PdNi₆ [R-3, rhombohedral] by MACE-MPA-0 (machine-learned potential) -> lowest optical phonon at the zone centre (negative if imaginary) 141.3 cm⁻¹